Simulation summary

At the optB88-vdW//rev-vdW-DF2 level, the reaction CH3OH* → CH3* + OH* on Ru(0001) precovered with 9.8 CO per nm² (1.02 nm² cell) (remark: not checked against measurements) shows a reaction energy with each species adsorbed separately of -0.21 eV.

According to r2SCAN+rVV10//rev-vdW-DF2, Al(CH$_3$CH(CH$_2$)CH$_3$)3* + CuI* → Al(CH$_3$CH(CH$_2$)CH$_3$)3I* + Cu* on η2-CuAl(001) (axis convention b < c < a), Al/Cu termination (remark: this method puts whole depositions too far uphill; a pose with a barely broken bond is lower) has a reaction energy with each species adsorbed separately of 0.85 eV.

According to optB88-vdW//rev-vdW-DF2, SiFCH$_3$* → CH$_3$* + SiF* on Si-terminated Mo$_5$Si$_3$(110) (remark: not checked against measurements) has a reaction energy with each species adsorbed separately of 0.41 eV.

According to RPBE//rev-vdW-DF2, Si$_3$H$_8$(ads) → SiH$_3$SiHSiH$_3$(ads) + H(ads) on NiSi(010) (Ni/Si termination, b < a < c) (remark: not checked against measurements; an adsorbate has partly split; the surface itself rearranges) has a reaction energy with each species adsorbed separately of -0.86 eV.

At the r2SCAN+rVV10//rev-vdW-DF2 level, cyclo[C(CF$_3$)CHC(CF$_3$)OSiHO]* + * → cyclo[C(CF$_3$)CHC(CF$_3$)OSiO]* + H* over Ir(111) (remark: not checked against measurements) shows a reaction energy with each species adsorbed separately of 0.21 eV.

At the RPBE//r2SCAN+rVV10 level, the reaction Si-H* + SiH2(NEt2)2 → Si-SiH2(NEt2)* + HNEt2 (ligand exchange on a hydrogen-ended surface) on H:Si$_{0.5}$Ge$_{0.5}$(100)-2×1 (two H per dimer, one on each atom) (1.22 nm² cell) (remark: not checked against measurements; one random arrangement of the alloy; the by-product is still bonded) shows an energy change from separated reactants to products still adsorbed on the surface of 1.19 eV and an energy needed to release the adsorbed product into the gas phase of -0.92 eV.

At the RPBE//rev-vdW-DF2 level, the reaction Rh(hfac)(CO)2* + H* → Rh(CO)2* + Hhfac* on Rh(211) (Hhfac: hexafluoroacetylacetone (enol), hfac: hexafluoroacetylacetonate) (remark: this method puts whole depositions too far uphill) shows a reaction energy with each species adsorbed separately of -0.33 eV.

According to HSE06-D3(BJ)//r2SCAN+rVV10, the reaction C2H5* + H* → C2H6(g) (recombinative desorption) at two top atoms that face each other across a trough (Al-C2H5 and As-H) on otherwise adsorbate-free AlAs(110) surface (1.36 nm² cell) (remark: not checked against measurements) has a reaction energy with products at infinite separation of -0.36 eV, an energy change of reaction up to the adsorbed products of -0.72 eV and an energy needed to release the adsorbed product into the gas phase of 0.36 eV.

According to rev-vdW-DF2, CH$_3$C(O)$_2$CHC(CH$_3$)O(ads) → CH$_3$C(CH)O(ads) + CH$_3$C(O)O(ads) on Pt(111) (remark: not checked against measurements) has a reaction energy with each species adsorbed separately of -1.48 eV.

According to optB88-vdW//rev-vdW-DF2, the Si$_3$H$_8$* → SiH$_3$SiHSiH$_3$* + H* reaction on CO-precovered (6.2 CO/nm²) RuSi(110) of CsCl type with Ru/Si termination (0.97 nm² cell) (remark: not checked against measurements; it may split as it lands; an adsorbed state may be short-lived) has a reaction energy with each species adsorbed separately of -0.13 eV.

At the RPBE//rev-vdW-DF2 level, the reaction SiCl$_2$OCH(CH$_3$)$_2$* → CH$_3$CH(CH$_3$)O* + SiCl$_2$* on Si/Ti-terminated C54-TiSi$_2$(131) (axes a < b < c) (remark: not checked against measurements) shows a reaction energy with each species adsorbed separately of -0.79 eV.

At the RPBE//rev-vdW-DF2 level, Si$_3$H$_8$* → SiH$_3$SiH$_2$SiH$_2$* + H* on the Si-terminated TaSi$_2$(10-12) surface with 3.9 N(CH$_3$)$_2$/nm² preadsorbed (1.53 nm² cell) (remark: not checked against measurements; an adsorbed state may be short-lived; it may split as it lands; the surface itself rearranges; the layer rearranges into a higher form than its reference, and a lower one may exist) shows a reaction energy with each species adsorbed separately of 0.78 eV.